Ag2CO3 (P21/m), -1.5% uniaxial strain along [100] | r2SCAN (remark: doubtful) | hole mass (harmonic mean over directions) 1.138 m_e
Sr2NiWO6 (I4/m), -1% uniaxial strain along [001] | PBEsol (remark: doubtful) | hole mass (harmonic mean over directions) 0.711 m_e
Li2MnSiSe4 (I-42m, #121), +1.5% biaxial strain parallel to (001) | MS2 (remark: doubtful) | hole mass (harmonic mean over directions) 1.590 m_e
2H-YCuO2, -4.5% biaxial strain parallel to (0001) | MN15-L (remark: doubtful) | hole mass (harmonic mean over directions) 4.802 m_e
3R-AgGaO2 | PBEsol (remark: doubtful) | hole mass (harmonic mean over directions) 0.650 m_e
ordered GaSe0.75S0.25 (P63mc, #186) | rev-vdW-DF2 | hole mass (harmonic mean over directions) 0.245 m_e
Mg3Al2S6 (R3, #146) | PBEsol | hole mass (harmonic mean over directions) 1.888 m_e | shear modulus (Hill average) 17.74 GPa | Young's modulus (Hill average) 46.35 GPa | elastic constant C11 61.09 GPa | elastic constant C12 26.73 GPa
C6H6S6 (P21/c), at 4.5 GPa | r²SCAN+D3(BJ) (remark: doubtful) | hole mass (harmonic mean over directions) 2.024 m_e
R-Nb2O5 (C2/m, #12) | LDA | hole mass (harmonic mean over directions) 1.960 m_e
ordered Zr0.75Hf0.25O2 (Pmm2, #25), shear strain of +4.5% between the [100] and [010] directions | r2SCAN (remark: doubtful) | hole mass (harmonic mean over directions) 1.204 m_e
Zn6TeS5 (P31m, #157) | PBEsol | hole mass (harmonic mean over directions) 0.387 m_e | shear modulus (Hill average) 31.36 GPa | Young's modulus (Hill average) 82.16 GPa | elastic constant C11 115.7 GPa | elastic constant C12 53.93 GPa
BaMgF4 (Cmcm, #63), +2% [010] uniaxial strain | LDA (remark: doubtful) | hole mass (harmonic mean over directions) 7.779 m_e
Al4CO4 (Cmc21), +6.75% shear strain between [010] and [100] | MGGAC (remark: doubtful) | hole mass (harmonic mean over directions) 5.112 m_e
InNbO4 (P2/c, #13) | vdW-DF2 (remark: doubtful) | hole mass (harmonic mean over directions) 2.041 m_e
C20H10N4O2 (P-1, #2), at a pressure of 1 GPa | r²SCAN+D3(BJ) | hole mass (harmonic mean over directions) 2.781 m_e
AtIBr2 (Cmc21, #36), at a pressure of 4 GPa | r²SCAN+D3(BJ) | hole mass (harmonic mean over directions) 1.364 m_e
6H-SiC (P63mc, #186), shear strain of +0.75% between the [1-100] and [11-20] directions | r2SCAN | hole mass (harmonic mean over directions) 0.603 m_e | median energy of the optical transitions 8.017 eV | energy relative to the unstrained cell 0.379 meV/atom | shear stress 1.558 GPa [measured: unstrained SiC (6H, P63mc): hole mass 1 m_e]
CsMg4SbAs2 (P4/mmm, #123), +2% biaxial strain parallel to (100) | r2SCAN | hole mass (harmonic mean over directions) 0.422 m_e | energy relative to the unstrained cell 4.383 meV/atom | mean in-plane stress, positive in tension 1.202 GPa
C16H16N2Se4 (P-1, #2) | rVV10 (remark: doubtful) | hole mass (harmonic mean over directions) 4.180 m_e
BaSrTl2I6 (R3, #146) | mBEEF | hole mass (harmonic mean over directions) 1.156 m_e | median energy of the optical transitions 6.490 eV
Pb2NbIrO6 (Fm-3m), on the lattice of Ba2NbIrO6 | PBEsol (remark: doubtful) | hole mass (harmonic mean over directions) 1.578 m_e | elastic constant C44 -73.39 GPa
AgNa2AsS4 (Pmn21, #31) | r2SCAN | hole mass (harmonic mean over directions) 1.196 m_e
MgZnNa4Si2Se8 (Amm2, #38), at a pressure of 3 GPa | mBJ (remark: doubtful) | hole mass (harmonic mean over directions) 1.165 m_e
Hf3Si2GeN8 (Cm, #8), at a pressure of 10 GPa | PBEsol (remark: doubtful) | hole mass (harmonic mean over directions) 0.794 m_e
Tl2MnFCl3 (Immm, #71) | r2SCAN (remark: not the ground state) | hole mass (harmonic mean over directions) 0.890 m_e | largest spin moment on one atom 4.316 μB
LuZn2SbO6 (R3, #146) | r2SCAN | hole mass (harmonic mean over directions) 2.596 m_e
RuP4 (C2221, #20), lattice fixed to that of FeP4 | r²SCAN+rVV10 | hole mass (harmonic mean over directions) 0.315 m_e
C56H62Sn2 (P-1, #2) | rVV10 (remark: doubtful) | hole mass (harmonic mean over directions) 0.847 m_e
α-As2Te3 (C2/m), +1.5% shear strain between [001] and [010] | r²SCAN+D3(BJ) (remark: doubtful) | hole mass (harmonic mean over directions) 0.152 m_e [measured: unstrained As2Te3 (C2/m): hole mass 0.5 m_e]
C3H8ClNO4 (P21/c, #14), at a pressure of 4 GPa | SCAN+rVV10 (remark: doubtful) | hole mass (harmonic mean over directions) 3.222 m_e
As2SO2 (C2, #5), +4.5% biaxial strain parallel to (001), zero out-of-plane strain | rev-vdW-DF2 | hole mass (harmonic mean over directions) 1.122 m_e | energy relative to the unstrained cell 15.23 meV/atom | mean in-plane stress, positive in tension 2.714 GPa
Ba3Ti2O7 (Imm2), -1% biaxial strain in the (010) plane | LDA+U (remark: doubtful) | hole mass (harmonic mean over directions) 1.314 m_e